First-principles data

We ran transition-state theory on RPBE with r2SCAN+rVV10's prefactor on a Mo adatom on Zn(0001) (remark: the same calculation in r2SCAN+rVV10 missed its lab check on barriers; functionals disagree on its spin) and found that its Γ_hop per path in the easiest direction at 25 °C is 0.22 s⁻¹, its Γ_hop per path in the easiest direction at 100 °C is 140 s⁻¹, its Γ_hop per path in the easiest direction at 250 °C is 220000 s⁻¹ and its Γ_hop per path in the easiest direction at 400 °C is 1.3e+07 s⁻¹.